HSE06 predicts that K on Hf's site in 1T-HfS2 (space group P-3m1) has a (+1/-1) CTL above the VBM of 0.74 eV and a (+1/-1) CTL below the CBM of 1.13 eV.
DD-r²SCAN gives Si on Hf's site next to Sn on Hf's site in monoclinic HfO2 (space group P21/c) (in its lowest form at each charge) (remark: its two charges lie on unlike sites or axes; not checked against measurements) a (0/-2) CTL above the VBM of 4.87 eV, a rate of change with pressure of ET − EV for the (0/-2) level of 41 meV/GPa and a d[EC − ε(0/-2)]/dP of -33 meV/GPa.
r2SCAN gives Mg on Al's site next to N on O's site in rhombohedral LaAlO3 (space group R-3c) (in its lowest form at each charge) (remark: not checked against measurements) a (+3/+2) CTL above the VBM of 0.49 eV.
HSE06 predicts that substitutional C on the O site next to substitutional C on the O site in HfZrO₄ (hafnium zirconate) (space group No. 7) (ordered alloy, lowest-energy configuration for each charge state) (remark: its two charges lie on unlike sites or axes; not checked against measurements) has a (+2/0) CTL above the VBM of 3.39 eV, a rate of change with pressure of ET − EV for the (+2/0) level of 0 meV/GPa and a d[EC − ε(+2/0)]/dP of 11 meV/GPa.
r2SCAN gives Sr on Zr's site next to a vacancy of O in monoclinic ZrO2 (space group P21/c) (in its lowest form at each charge) (remark: not checked against measurements) a (0/-1) CTL above the VBM of 3.50 eV, a rate of change with pressure of ET − EV for the (0/-1) level of 1 meV/GPa and a d[EC − ε(0/-1)]/dP of -1 meV/GPa.
DD-r²SCAN gives Si on C's site next to interstitial F in 4H-SiC (space group P63mc) (on the quasi-cubic site of C, net spin 1 μB at charge +2 and 0 μB at charge +1, in a metastable form at charge +1) (remark: one charge is never the lowest (negative U)) a (+2/+1) CTL above the VBM of 0.45 eV and a (+2/+1) CTL below the CBM of 3.06 eV.
G0W0 from r²SCAN + r²SCAN relaxation energies predicts that substitutional Re on the Al site in B3 aluminium arsenide (remark: spin-orbit coupling matters here, and is left out; less sure for a partly filled d or f shell; a charge may not be stable; not converged with the cell's size; not checked against measurements) has a (0/-1) CTL above the VBM of 2.18 eV.
DD-r²SCAN gives substitutional Be on the B site next to a vacancy on the N sublattice in zinc blende boron nitride (energetically preferred configuration in each charge state) (remark: not checked against measurements) a (+1/0) CTL above the VBM of 1.57 eV, a rate of change with pressure of ET − EV for the (+1/0) level of -18 meV/GPa and a d[EC − ε(+1/0)]/dP of 22 meV/GPa.
r2SCAN predicts that substitutional Ge on the B site in zinc blende boron monoarsenide (net magnetization 0 μB (q = +1), 1 μB (q = 0)) (remark: one charge would lose its carrier to a band; this method missed its lab check) has a (+1/0) CTL above the VBM of 1.39 eV and a (+1/0) CTL below the CBM of -0.01 eV.
HSE06 gives substitutional O on the N site next to substitutional Sc on the Al site in w-aluminium nitride (energetically preferred configuration in each charge state) (remark: not checked against measurements) a (0/-1) CTL above the VBM of 5.14 eV, a rate of change with pressure of ET − EV for the (0/-1) level of 30 meV/GPa and a d[EC − ε(0/-1)]/dP of 13 meV/GPa.
HSE06 gives substitutional C on the O site next to substitutional F on the O site in α-quartz silicon(IV) oxide (space group No. 154) (net magnetization 1 μB (q = 0), 0 μB (q = -1)) a (0/-1) CTL above the VBM of 4.45 eV and a (0/-1) CTL below the CBM of 3.37 eV.
HSE06 predicts that substitutional F on the O site next to a vacancy on the Zn sublattice in wurtzite zinc monoxide (space group No. 186) (net magnetization 1 μB (q = 0), 0 μB (q = -1)) has a (0/-1) CTL above the VBM of 0.77 eV and a (0/-1) CTL below the CBM of 1.78 eV.
HSE06 gives substitutional N on the O site in zircon-type hafnium(IV) silicate (net magnetization 1 μB (q = 0), 0 μB (q = -1)) a (0/-1) CTL above the VBM of 2.61 eV and a (0/-1) CTL below the CBM of 4.63 eV.
HSE06 gives a Ru interstitial defect in stibnite (diantimony trisulfide) (remark: a lower state may be missing; less sure for a partly filled d or f shell; a charge may not be stable; an unsure finite-size correction; this method missed its lab check) a (+6/+3) CTL above the VBM of 0.16 eV and a (+6/+3) CTL below the CBM of 1.68 eV.
DD-PBE0 on r²SCAN geometries predicts that an additional molybdenum atom in the amorphous As₂Se₃ matrix (lowest-energy site per supercell, averaged over supercells) (remark: not checked against measurements; a learned potential made the glass; the guest binds to a flaw of the glass in some cells; inside a band) has a (+5/+4) CTL above the VBM of -0.26 eV and a (+4/+2) CTL above the VBM of -0.04 eV.
DD-RSH-CAM gives substitutional Ta on the Bi site in rhombohedral dibismuth tritelluride (space group No. 166) (remark: spin-orbit coupling matters here, and is left out; less sure for a partly filled d or f shell; a charge may not be stable; this method missed its lab check) a (+2/+1) CTL above the VBM of 0.41 eV, a (+2/+1) CTL below the CBM of 0.28 eV, a (+1/0) CTL above the VBM of 0.59 eV and a (+1/0) CTL below the CBM of 0.11 eV.
DD-r²SCAN gives a Pt substitutional next to a Te substitutional in diamond cubic elemental silicon (energetically preferred configuration in each charge state) (remark: the spin is unsure) a (+1/0) CTL above the VBM of 0.63 eV, a rate of change with pressure of ET − EV for the (+1/0) level of -2 meV/GPa and a d[EC − ε(+1/0)]/dP of -15 meV/GPa.
DD-RSH-CAM gives substitutional As on the O site in trigonal yttrium oxide fluoride (remark: an unsure finite-size correction; the carriers may be the host's own; a charge may not be stable; the host's gap may be too wide; this method missed its lab check) a (+7/+5) CTL above the VBM of 2.60 eV and a (+7/+5) CTL below the CBM of 5.93 eV.
PBEsol on r²SCAN geometries predicts that an additional rhodium atom in the amorphous AlN matrix (lowest-energy site per supercell, averaged over supercells) (remark: not checked against measurements; a learned potential made the glass; charge or spin leaves the guest in some cells; inside a band) has a (+2/+1) CTL above the VBM of -0.15 eV.
DD-RSH-CAM predicts that Ni on Al's site in MgAl2O4 spinel (space group Fd-3m) (remark: less sure for a partly filled d or f shell; the host's gap may be too wide; this method missed its lab check) has a (+1/0) CTL above the VBM of 1.44 eV, a (+1/0) CTL below the CBM of 7.80 eV, a (0/-1) CTL above the VBM of 3.35 eV and a (0/-1) CTL below the CBM of 5.88 eV.
HSE06 gives Li on Ga's site in zinc-blende GaSb (space group F-43m) (remark: an unsure finite-size correction; spin-orbit coupling matters here, and is left out; may be too deep) a (-1/-2) CTL above the VBM of 0.28 eV and a (-1/-2) CTL below the CBM of 0.60 eV.
HSE06 predicts that substitutional Sc on the Ga site next to a F interstitial defect in wurtzite gallium mononitride (space group No. 186) (net magnetization 0 μB (q = +1), 1 μB (q = 0)) (remark: the same atoms are lower as another defect; one charge is never the lowest (negative U)) has a (+1/0) CTL above the VBM of 0.68 eV and a (+1/0) CTL below the CBM of 2.54 eV.
HSE06 gives substitutional Rh on the Dy site in Dy₂O₃ (dysprosium sesquioxide) (space group No. 206) (lattice site of multiplicity 8 and Wyckoff letter a, bonded to 6 O, bond lengths averaging 2.28 Å) (remark: less sure for a partly filled d or f shell; a charge may not be stable; the host's gap may be too narrow) a (-2/-3) CTL above the VBM of 5.26 eV, a (-2/-3) CTL below the CBM of 0.21 eV, a (-3/-4) CTL above the VBM of 5.39 eV and a (-3/-4) CTL below the CBM of 0.07 eV.
r2SCAN predicts that C on O's site next to interstitial H in beta-Ga2O3 (space group C2/m) (on the O site with 3 Ga neighbours at a mean 1.91 Å, net spin 0 μB at charge +1 and 1 μB at charge 0, in a metastable form at charge +1) (remark: one charge is never the lowest (negative U); this method missed its lab check) has a (+1/0) CTL above the VBM of 1.61 eV and a (+1/0) CTL below the CBM of 1.41 eV.
DD-RSH-CAM predicts that a W interstitial defect in rutile magnesium difluoride (remark: a lower state may be missing; spin-orbit coupling matters here, and is left out; less sure for a partly filled d or f shell; the host's gap may be too wide; this method missed its lab check) has a (+4/+3) CTL above the VBM of 5.30 eV, a (+4/+3) CTL below the CBM of 8.91 eV, a (+1/-1) CTL above the VBM of 11.01 eV, a (+1/-1) CTL below the CBM of 3.20 eV, a (-1/-2) CTL above the VBM of 13.16 eV and a (-1/-2) CTL below the CBM of 1.05 eV.
HSE06 predicts that a Pd interstitial defect in Ge₄S₃Se (space group No. 2) (chemically ordered alloy) (remark: a lower state may be missing; less sure for a partly filled d or f shell; a charge may not be stable; this method missed its lab check) has a (+2/+1) CTL above the VBM of 0.29 eV, a (+2/+1) CTL below the CBM of 1.35 eV, a (+1/0) CTL above the VBM of 0.36 eV and a (+1/0) CTL below the CBM of 1.28 eV.
PBEsol on r²SCAN geometries predicts that an additional indium atom in the amorphous HfO₂ matrix (lowest-energy site per supercell, averaged over supercells) (remark: not checked against measurements; a learned potential made the glass; charge or spin leaves the guest in some cells) has a (+1/0) CTL above the VBM of 3.35 eV.
HSE06 on r²SCAN geometries gives an added Ti atom in a-SiCN:H (H content 39 at.%) (lowest-energy site per supercell, averaged over supercells) (remark: not checked against measurements; the glass is a bond-switching model) a (+1/0) CTL above the VBM of 2.65 eV.
PBEsol on r²SCAN geometries gives Ir interstitial in amorphous SiOCN with an H content of 11% (lowest-energy site per supercell, averaged over supercells) (remark: not checked against measurements; the glass is a bond-switching model; charge or spin leaves the guest in some cells; inside a band) a (+3/+2) CTL above the VBM of -0.73 eV.
HISS predicts that substitutional N on the O site next to substitutional Si on the Ga site in InGaZnO₄ (indium gallium zinc oxide) (space group No. 10) (no cation disorder, O site with first shell of 2 Ga + 2 Zn at mean distance 2.03 Å, net spin moment 1 μB in charge state +3 and 0 μB in charge state +2) (remark: the pair isn't bound at some charges; this method missed its lab check) has a (+3/+2) CTL above the VBM of 1.27 eV and a (+3/+2) CTL below the CBM of 2.78 eV.
DD-RSH-CAM gives interstitial Mg in Ga3AlP4 (space group P-43m) (an ordered alloy) (remark: a lower state may be missing; this method missed its lab check) a (+2/0) CTL above the VBM of 1.90 eV and a (+2/0) CTL below the CBM of 0.48 eV.
DD-RSH-CAM predicts that a F interstitial defect in romarchite (tin(II) oxide) (remark: an unsure finite-size correction; a lower state may be missing; the host's gap may be too wide; this method missed its lab check) has a (+1/-1) CTL above the VBM of 0.42 eV.